Calculated properties

According to DFT-HSE06, Bi2 Hf4 In1 Zr2 in Amm2 has a DOS within ~0.2 eV of E_F of 0.288 states/eV per atom.